First-principles data

Compound & Symmetry & Case & Method & Result \\
\hline
zirconium zinc germanide (ZrZnGe) & P4/nmm, #129 & no spin & r²SCAN & enthalpy of formation -0.55 eV atom⁻¹ \\
Cs2MgF4 & I4/mmm & - & HSE06 & net magnetic moment μ 0.00 μB per atom \\
zirconium manganese platinum antimonide (ZrMn$_2$Pt$_3$Sb$_3$) & C222, #21 & - & r²SCAN & average volume per atom 20.9 A^3/atom \\
Sr$_2$BC$_2$N(CN$_2$) & R3m, #160 & - & r²SCAN & calculated E$_g$^dir 3.49 eV \\